HfPtS2Se2 (space group C2/m); evGW@r2SCAN; computed E_gap 1.34 eV
Ba₂SrCu₃O₆ (space group No. 12), (100) plane strained biaxially by +1.6%; DFT (PBEsol); computed E_gap 0.00 eV
Cs₂NaZnF₆ (space group No. 225), external pressure of 4 GPa; optPBE-vdW (remark: doubtful: a missing or small moment may come from starting with too little spin, or none); computed E_gap 0.00 eV
ordered Mg₀.₅Cd₀.₅Se₀.₅S₀.₅ (space group No. 25); r2SCAN meta-GGA; computed E_gap 1.30 eV
MgLa₂GeO₆ (space group No. 148), external pressure of 10 GPa; evGW0@r2SCAN; computed E_gap 7.36 eV
AgCuSc2Se4 (space group I-42m), +1.5% uniaxial strain along [001], other dimensions held; AM05; computed E_gap 1.31 eV
AlP (space group No. 136), -1.5% [001] uniaxial strain; evGW@r2SCAN; computed E_gap 2.80 eV; vs experimental value: unstrained AlP (F-43m): band gap 2.52 eV (0 K, indirect)
BeCdGe₂P₄ (space group No. 82); HSE06 hybrid DFT; computed E_gap 1.72 eV